Simulation summary

With r²SCAN+U, we obtain for PrMn7O12 (R-3) a formation energy of -2.26 eV per atom.